Simulation summary

crystal, system, functional, remark, initial-state C 1s binding-energy shift with respect to the C_Al defect with charge +1 [eV]
sapphire (Al2O3), "carbon replacing aluminum complexed with chlorine replacing oxygen, charge 0, atom: C with 2 O at 1.39 to 1.41 Å, 1 Cl at 2.01 Å and 1 Al at 2.17 Å, part of the defect", r²SCAN ΔSCF, such values missed their lab check, -3.84